We ran DFT-r2SCAN on a (011)-oriented surface of Ag2AlF6 in P2_1/c, no. 14 (F-terminated, with AgF, F and AgF2 beneath) and found that its F surface-atom displacement along the outward normal, referenced to the slab center is -0.08 angstrom. When a (100)-oriented surface of Ba3Bi4Li4 in Immm, no. 71 (Ba3Bi4Li4-terminated, with Ba3Bi4Li4 beneath) is calculated with r²SCAN+rVV10, the Li surface-atom displacement along the outward normal, referenced to the slab center is 0.17 angstrom and the Bi surface-atom displacement along the outward normal, referenced to the slab center is 0.02 angstrom. We ran DFT-r2SCAN on a (100)-oriented surface of As8Ga7In in F-43m, no. 216 (terminated by half a layer of Ga, with 4 As beneath) and found that its Ga surface-atom displacement along the outward normal, referenced to the slab center is -1.16 angstrom. We ran DFT-r2SCAN on a (001)-oriented surface of CuS2Sm in P2_1/c, no. 14 (terminated by half a layer of S, with Cu beneath) and found that its S surface-atom displacement along the outward normal, referenced to the slab center is -0.05 angstrom. We ran DFT-r2SCAN on a (100)-oriented surface of AgCaSb in Pnma, no. 62 (Ca-terminated, with Ag beneath) (remark: The ionisation energy lies outside the usual range, so it may be wrong) and found that its Ca surface-atom displacement along the outward normal, referenced to the slab center is -0.32 angstrom. We ran DFT-r2SCAN on a (102)-oriented surface of Ga2MgN4Si in I-42m, no. 121 (Ga2MgN4Si-terminated, with Ga2MgN4Si beneath) and found that its N surface-atom displacement along the outward normal, referenced to the slab center is 0.01 angstrom, its Si surface-atom displacement along the outward normal, referenced to the slab center is -0.31 angstrom, its Ga surface-atom displacement along the outward normal, referenced to the slab center is -0.22 angstrom and its Mg surface-atom displacement along the outward normal, referenced to the slab center is 0.03 angstrom. When a (101)-oriented surface of B2Co2Er in I4/mmm, no. 139 (B-terminated, with Co beneath) is calculated with DFT-r2SCAN, the B surface-atom displacement along the outward normal, referenced to the slab center is -0.14 angstrom. We ran DFT-r2SCAN on a (001)-oriented surface of Hf2InPt2Sb in I-42d, no. 122 (terminated by half a layer of Pt, with Hf2InSb beneath) and found that its Pt surface-atom displacement along the outward normal, referenced to the slab center is -0.37 angstrom. We ran r²SCAN+rVV10 on a (101)-oriented surface of Al2PSb in I-42d, no. 122 (terminated by half a layer of Al, with Sb beneath) and found that its Al surface-atom displacement along the outward normal, referenced to the slab center is -0.74 angstrom. When a (001)-oriented surface of LaPt in Cmcm, no. 63 (terminated by half a layer of LaPt, with LaPt beneath) is calculated with DFT-r2SCAN, the La surface-atom displacement along the outward normal, referenced to the slab center is -0.28 angstrom and the Pt surface-atom displacement along the outward normal, referenced to the slab center is -0.28 angstrom. When a (100)-oriented surface of CaLa2O4 in Pnma, no. 62 (terminated by half a layer of Ca, with O beneath) is calculated with DFT-r2SCAN, the Ca surface-atom displacement along the outward normal, referenced to the slab center is -0.23 angstrom. We ran DFT-r2SCAN on a (010)-oriented surface of Al2NiY in Cmcm, no. 63 (Y-terminated, with 2 Al beneath) and found that its Y surface-atom displacement along the outward normal, referenced to the slab center is -0.17 angstrom.